| formula | case | method | result |
|---|---|---|---|
| Cd-doped layered hexagonal ZnO (8.33% of cation sites, layers held flat) | in-plane cell vectors of the wurtzite phase's (0001) plane scaled by +2% biaxial strain, one special quasi-random Zn₄₄Cd₄O₄₈ cell | r²SCAN+rVV10 | ECN of Zn 3.5; average length of bonds to Zn 1.929 Å; ECN of Cd 4.3; average length of bonds to Cd 2.159 Å; ECN of O 3.4; average length of bonds to O 1.939 Å |
| cubic zinc-blende Zn₀.₆₇Mg₀.₃₃O with 16.7% of the cations substituted by Sr | fully relaxed Zn₂₄Mg₁₆Sr₈O₄₈ supercell, one special quasi-random structure | r²SCAN+rVV10 | ECN of Zn 4.0; average length of bonds to Zn 1.984 Å; ECN of Mg 4.0; average length of bonds to Mg 1.972 Å; ECN of Sr 4.0; average length of bonds to Sr 2.362 Å |